Simulation summary

Q: What does r²SCAN+rVV10 shifted to the HSE06 gap give for trigonal Cl6KNaRe (P-31c, #163)?
A: The refractive index at long wavelengths is 1.76, the electronic permittivity is 3.10, the refractive index at 589 nm is 1.80, the birefringence at long wavelengths is 0.005, the birefringence at 589 nm is 0.007 and the Abbe number is 22.